Calculated properties

Compound	Symmetry	Case	Theory	Remark	Result	experiment
Rb2MnCl4Br2	I4/mmm	-	PBEsol	without LO-TO splitting	highest zone-center phonon 342 cm⁻¹	-
Co4Ti3Fe	Im-3m	-	LDA	-	magnetic moment 0.45 μB per atom	-
corundum-type In2O3	-	-1.5% (11-20) biaxial strain	r2SCAN	-	energy relative to the unstrained cell 4.705 meV/atom; mean in-plane stress, positive in tension -4.009 GPa	-
Ga3AlAsBi3	Pmm2	in the unit cell of Ga3AlAsSb3	BLYP	-	density of states within about 0.2 eV of the Fermi level 0.034 states/eV per atom	-
Pd10ZnHg	C2/m	-	r2SCAN	-	density 12.12 g/cm³; mean distance to the nearest neighbour 2.722 Å; lattice constant a 9.210 Å; lattice constant b 8.316 Å; lattice constant c 4.825 Å; β of the conventional cell 99.57 °	-
L12 Ni3Co	Pm-3m	-	PBEsol+SOC	-	density of states within about 0.2 eV of the Fermi level 1.557 states/eV per atom; largest spin moment on one atom 1.684 μB; largest orbital moment on one atom, in size 0.101 μB	Ni3Co (Fm-3m): ordered moment 1.9 μB (for Co, neutron diffraction)
Al2CO	P-4m2	-2% biaxial strain in the (001) plane	PBEsol	-	volume 11.0 Å³ per atom	-
HfZrSe2Te2	P2/m	-	HSE06+D3(BJ)	-	volume 26.0 Å³ per atom	-
MgRuIn	Pmmm	-	HISS	-	lowest optical phonon at the zone centre (negative if imaginary) 135.3 cm⁻¹	-
BaCuSn3	I4mm	-0.5% (100) biaxial strain	PBEsol	-	volume 25.9 Å³ per atom	-
C3IN	P2_1/m	-	rVV10	-	lowest optical phonon at the zone centre (negative if imaginary) 34.30 cm⁻¹	-
Li4RaSb2	R-3m	+1% (0001) biaxial strain	PET-MAD-S 1.6 (machine-learned potential)	without LO-TO splitting	highest zone-center phonon 346 cm⁻¹	-